DFT results

compound & theory & remark & k$_{AF}$ (T = 300 K) [W/mK] & α(300 K) [mm²/s] \\
\hline
a-SiCNH (atomic ratio Si:C:N:H = 16:58:14:12, 2.920 g/cm3) & r2SCAN+rVV10 & a learned potential made the glass; the glass is under strong stress; the alloy has partly unmixed; this method failed its lab check; its conductivities tend to be low & 1.45 & 0.686 \\
a-Ga-In-O (cation ratio Ga:In = 95:5) & r2SCAN+rVV10 & a learned potential made the glass; this method failed its lab check; its conductivities tend to be low & 0.893 & 0.346 \\
a-Hf$_{0.83}$Al$_{0.17}$O$_{x}$ & r2SCAN+rVV10 & a learned potential made the glass; this method failed its lab check; its conductivities tend to be low & 0.870 & 0.338 \\
a-Sn$_{0.56}$In$_{0.24}$Si$_{0.12}$W$_{0.08}$O$_{x}$ & r2SCAN+rVV10 & a learned potential made the glass; this method failed its lab check; its conductivities tend to be low & 0.673 & 0.290 \\
a-Sb$_{0.55}$Te$_{0.26}$Ge$_{0.1}$Se$_{0.09}$ & r2SCAN+rVV10 & a learned potential made the glass; this method failed its lab check; its conductivities tend to be low & 0.155 & 0.125 \\
amorphous arsenic-tellurium-selenium (20 at.% As, 20 at.% Te and 60 at.% Se) & r2SCAN+rVV10 & a learned potential made the glass; this method failed its lab check; its conductivities tend to be low & 0.143 & 0.111 \\
a-Al$_{0.54}$Y$_{0.32}$Sr$_{0.14}$O$_{x}$ & r2SCAN+rVV10 & a learned potential made the glass; this method failed its lab check; its conductivities tend to be low & 0.857 & 0.386 \\
a-Ta$_{0.91}$Hf$_{0.09}$O$_{x}$ & r2SCAN+rVV10 & a learned potential made the glass; this method failed its lab check; its conductivities tend to be low & 0.682 & 0.305 \\
amorphous lanthanum hafnium oxynitride (La$_{0.59}$Hf$_{0.41}$O$_{1.077}$N$_{0.419}$) & r2SCAN+rVV10 & a learned potential made the glass; this method failed its lab check; its conductivities tend to be low & 0.732 & 0.341 \\
amorphous Bi50Ti50 oxide & r2SCAN+rVV10 & a learned potential made the glass; this method failed its lab check; its conductivities tend to be low & 0.716 & 0.311 \\
a-Se$_{0.55}$Te$_{0.23}$Ge$_{0.22}$ & r2SCAN+rVV10 & a learned potential made the glass; this method failed its lab check; its conductivities tend to be low & 0.130 & 0.106 \\
a-Ta$_{0.64}$Hf$_{0.36}$O$_{x}$ & r2SCAN+rVV10 & a learned potential made the glass; this method failed its lab check; its conductivities tend to be low & 0.668 & 0.301 \\
amorphous boron-nitrogen (60 at.% B and 40 at.% N, 2.518 g/cm3) & r2SCAN+rVV10 & a learned potential made the glass; this method failed its lab check; its conductivities tend to be low & 1.73 & 0.776 \\
a-Se$_{0.36}$Ge$_{0.32}$Sb$_{0.32}$ & r2SCAN+rVV10 & a learned potential made the glass; this method failed its lab check; its conductivities tend to be low & 0.172 & 0.123 \\
a-Ti$_{0.5}$Hf$_{0.3}$La$_{0.2}$O$_{x}$ & r2SCAN+rVV10 & a learned potential made the glass; this method failed its lab check; its conductivities tend to be low & 0.869 & 0.350 \\
a-Nb$_{0.53}$Ba$_{0.27}$Si$_{0.2}$O$_{x}$ & r2SCAN+rVV10 & a learned potential made the glass; this method failed its lab check; its conductivities tend to be low & 0.562 & 0.288 \\
a-Ta$_{0.2}$Te$_{0.8}$O$_{x}$ & r2SCAN+rVV10 & a learned potential made the glass; this method failed its lab check; its conductivities tend to be low & 0.535 & 0.257 \\
amorphous silicon calcium oxynitride (Si$_{0.87}$Ca$_{0.13}$O$_{0.877}$N$_{0.662}$) & r2SCAN+rVV10 & a learned potential made the glass; this method failed its lab check; its conductivities tend to be low & 0.995 & 0.515 \\
a-As$_{0.39}$Te$_{0.37}$Sb$_{0.16}$Ge$_{0.08}$ & r2SCAN+rVV10 & a learned potential made the glass; this method failed its lab check; its conductivities tend to be low & 0.150 & 0.114 \\
a-Se$_{0.94}$Sn$_{0.06}$ & r2SCAN+rVV10 & a learned potential made the glass; this method failed its lab check; its conductivities tend to be low & 0.128 & 0.100 \\
amorphous germanium-antimony-tellurium-selenium (22.2 at.% Ge, 22.2 at.% Sb, 11.1 at.% Te and 44.4 at.% Se) & r2SCAN+rVV10 & a learned potential made the glass; this method failed its lab check; its conductivities tend to be low & 0.144 & 0.111 \\
amorphous hafnium aluminum oxynitride (Hf$_{0.8}$Al$_{0.2}$O$_{0.76}$N$_{0.76}$) & r2SCAN+rVV10 & a learned potential made the glass; this method failed its lab check; its conductivities tend to be low & 0.784 & 0.322 \\
amorphous titanium hafnium oxide (Hf/(Ti+Hf) = 0.22) & r2SCAN+rVV10 & a learned potential made the glass; this method failed its lab check; its conductivities tend to be low & 1.07 & 0.402 \\
amorphous aluminum silicon oxynitride (Al$_{0.65}$Si$_{0.35}$O$_{0.67}$N$_{0.67}$) & r2SCAN+rVV10 & a learned potential made the glass; this method failed its lab check; its conductivities tend to be low & 1.39 & 0.616 \\